First-principles data

| Crystal | Space group | System | Theory | Remark | Maximum zone-center phonon frequency (no LO-TO splitting) [cm^-1] |
|---|---|---|---|---|---|
| ordered Mg₀.₇₅Zn₀.₂₅O | Pmmm | -2.4% equibiaxial strain in (001) | PBEsol | without LO-TO splitting | 576 |
| BaCu2GeSe4 | I222 | - | PET-MAD-S 1.6+D3(BJ) (machine-learned potential) | without LO-TO splitting | 274 |